First-principles data

Formula, Symmetry, System, Theory, Result
Sc2InS (scandium indium sulfide), R3m, "(11-20) facet, 5.3 Å thick film", r2SCAN+SOC, work function 3.31 eV
spinel Mg2VO4, -, "vanadium-site Mn, substituted fraction x = 1/4", r²SCAN, density of states within about 0.4 eV of the Fermi level 0.233 states/eV per atom; spin polarisation near the Fermi level 96.69 %; net spin moment of the cell 6 μB; largest spin moment on one atom 3.780 μB